First-principles data

Th3P4-type La$_3$Te$_4$, $\mathrm{He_{i}}^{0}$ center, 28-atom simulation cell, Te-rich chemical potentials
functional: SevenNet-0 (machine-learned potential)
formation energy: -0.79 eV

triclinic Ga$_4$Al$_2$PAs$_5$ in P1, $\mathrm{Vac_{Al}}^{0}$ center (site 1 of 2), 24-atom supercell, referenced to the pure elements
functional: DFT-r2SCAN
remark: doubtful
formation energy: 4.18 eV

orthorhombic LaPt$_3$Al$_2$ in Cmcm, $\mathrm{Vac_{La}}^{0}$ center, 24-atom supercell, referenced to the pure elements
functional: SevenNet-0 (machine-learned potential)
formation energy: 4.17 eV

SnGe6Se3Te4 in Cm, neutral H interstitial, 56-atom cell, from the pure elements
functional: DFT (LDA)
remark: doubtful: it includes the strain energy of another functional's geometry
formation energy: 0.85 eV

rhombohedral AgNO$_3$ in R-3c, $\mathrm{Vac_{N}}^{0}$ center, 30-atom supercell, referenced to the pure elements
functional: DFT-r2SCAN
formation energy: 2.37 eV

tetragonal La$_8$IrPt$_5$ in I-4, $\mathrm{Ir_{Pt}}^{0}$ center (site 2 of 2), 28-atom supercell, referenced to the pure elements
functional: PET-OMAD-S (machine-learned potential)
formation energy: 0.70 eV

triclinic MgCd$_5$S$_2$Te$_4$ in P1, $\mathrm{Vac_{Te}}^{0}$ center (site 2 of 4), 24-atom supercell, referenced to the pure elements
functional: DFT-HSE06
remark: doubtful: it includes the strain energy of another functional's geometry
formation energy: 2.36 eV

tetragonal BaCu$_2$InS$_4$ in I-42m, $\mathrm{Vac_{Ba}}^{0}$ center, 32-atom supercell, referenced to the pure elements
functional: DFT-r2SCAN
formation energy: 6.71 eV

trigonal Ta$_2$W$_2$SSe$_7$ in P3m1, $\mathrm{Vac_{W}}^{0}$ center (next to 6 Se), 48-atom supercell, referenced to the pure elements
functional: optB88-vdW
remark: doubtful: it includes the strain energy of another functional's geometry
formation energy: 4.39 eV

rhombohedral BaTiH$_4$ in R-3m, $\mathrm{Vac_{Ba}}^{0}$ center, 42-atom supercell, referenced to the pure elements
functional: DFT-r2SCAN
remark: doubtful: the cells may differ in a second way, such as a distortion that only some of them made, so their differences needn't come from the stated change
formation energy: -3.21 eV

monoclinic BiSb$_2$GaTe$_6$ in Cm, $\mathrm{Vac_{Sb}}^{0}$ center (site 2 of 2), 30-atom supercell, referenced to the pure elements
functional: PET-OMAD-S (machine-learned potential)
remark: doubtful: it includes the strain energy of another functional's geometry
formation energy: 1.74 eV

monoclinic PbSnS$_2$ in C2/m, $\mathrm{Vac_{S}}^{0}$ center (site 4 of 4), 48-atom supercell, referenced to the pure elements
functional: optB88-vdW
remark: doubtful: it includes the strain energy of another functional's geometry
formation energy: 2.66 eV

YRh2NiSi2 in Imma, neutral Rh-on-Si antisite, 36-atom cell, from the pure elements
functional: SOGGA
remark: doubtful: it includes the strain energy of another functional's geometry
formation energy: 2.11 eV

orthorhombic ReCl$_2$Br$_2$ in Immm, $\mathrm{Cl_{Br}}^{0}$ center (site 1 of 2), 30-atom supercell, referenced to the pure elements
functional: r2SCAN+rVV10
remark: doubtful: it includes the strain energy of another functional's geometry
formation energy: -0.27 eV

LiH2N, neutral Li vacancy in a sheet, 48-atom cell, from the pure elements
functional: DFT-r2SCAN
formation energy: 3.36 eV

Sc8CN3S3 in R-3m, neutral C-on-N antisite, 60-atom cell, from the pure elements
functional: DFT-HSE06
remark: doubtful: it includes the strain energy of another functional's geometry
formation energy: 1.96 eV

triclinic ZrReSe$_4$ in P-1, $\mathrm{Zr_{Re}}^{0}$ center, 36-atom supercell, referenced to the pure elements
functional: rVV10
remark: doubtful: the cell isn't fully relaxed
formation energy: -3.07 eV

monoclinic Ca$_2$Au$_3$Sn$_2$ in C2/m, $\mathrm{Ca_{Au}}^{0}$ center (3-fold site), 42-atom supercell, referenced to the pure elements
functional: DFT-PBEsol
formation energy: 0.82 eV

tetragonal Ca$_5$Ge$_3$ in I4/mcm, $\mathrm{Vac_{Ca}}^{0}$ center (5-fold site), 32-atom simulation cell, Ge-rich chemical potentials
functional: DFT-PBEsol
formation energy: 1.53 eV

tetragonal TaVGe in P4/nmm, $\mathrm{Va_{Ge}}^{0}$ center, 24-atom supercell, referenced to the pure elements
functional: WC
remark: doubtful: it includes the strain energy of another functional's geometry
formation energy: 3.44 eV

orthorhombic PtAu$_4$Ag in Cmmm, $\mathrm{Pt_{Ag}}^{0}$ center, 36-atom supercell, referenced to the pure elements
functional: DFT-PBEsol
remark: doubtful
formation energy: 0.15 eV

hexagonal close-packed Ru, $\mathrm{Ru_{i}}^{0}$ center, 36-atom supercell, referenced to the pure elements
functional: GFN1-xTB (tight binding)
formation energy: 7.28 eV

hexagonal Ca$_3$As$_2$P in P-62m, $\mathrm{Vac_{P}}^{0}$ center, 36-atom supercell, referenced to the pure elements
functional: PET-OMat-S (machine-learned potential)
formation energy: 1.77 eV

orthorhombic TiTaNi$_2$Si$_2$ in Amm2, $\mathrm{Vac_{Ti}}^{0}$ center, 24-atom supercell, referenced to the pure elements
functional: optB86b-vdW
remark: doubtful: it includes the strain energy of another functional's geometry
formation energy: 2.80 eV

Ti5Mo3C2N2 in C2, neutral N vacancy, 36-atom cell, from the pure elements
functional: BEEF-vdW
remark: doubtful: it includes the strain energy of another functional's geometry
formation energy: 3.19 eV

rhombohedral K$_4$CdBi$_2$ in R-3m, $\mathrm{Vac_{Bi}}^{0}$ center, 28-atom supercell, referenced to the pure elements
functional: DFT-r2SCAN
formation energy: 2.14 eV

tetragonal ZrMnRh$_2$ in P4/mmm, $\mathrm{Vac_{Mn}}^{0}$ center, 32-atom supercell, referenced to the pure elements
functional: DFT-PBEsol
remark: not the ground state
formation energy: 1.60 eV

SnPt$_3$S$_8$, $\mathrm{Vac_{S}}^{0}$ center (site 2 of 4) in a sheet, 36-atom supercell, referenced to the pure elements
functional: DFT-HSE06
formation energy: 2.12 eV

Sc3Ir2In3 in P-62m, neutral Sc vacancy, 24-atom cell, from the pure elements
functional: SevenNet-0 (machine-learned potential)
formation energy: 2.63 eV

Li₂US₃ (lithium uranium sulfide) in C2/m, no. 12, Sᵢ[0], 36-atom cell, from the pure elements
functional: DFT-PBEsol
formation energy: 0.76 eV

In2Ga3AlAs6 in P2, neutral In vacancy, 24-atom cell, from the pure elements
functional: optB86b-vdW
remark: doubtful: it includes the strain energy of another functional's geometry
formation energy: 2.83 eV

cubic K$_4$H$_3$F in Pm-3m, $\mathrm{Vac_{H}}^{0}$ center, 32-atom supercell, referenced to the pure elements
functional: SevenNet-l3i5 (machine-learned potential)
formation energy: 0.25 eV